DFT results

With r2SCAN meta-GGA, we obtain for nickel palladium boride (NiPd5B) (space group Cm) a ΔH_f of -0.13 eV atom⁻¹. With r2SCAN meta-GGA, we obtain for manganese iron aluminum boride (MnFe3AlB4) (space group P42mc) a ΔH_f of -0.30 eV atom⁻¹. Calculations on Li4SnTeSe3 (space group Aea2) with HSEsol yield a magnetization M of 0.00 μB/atom. Calculations on yttrium zinc nitride (Y2Zn3N4) (space group P-3m1) with the learned potential PET-MAD, at its own relaxed structure and not DFT's yield a volume V after geometry optimisation with a machine-learned force field of 12.94 Å³/atom, a ML-potential energy of formation for structures optimised with the same potential of -0.853 eV atom⁻¹ and a MLIP energy above competing phases (MLIP-relaxed structures) of 100 meV atom⁻¹.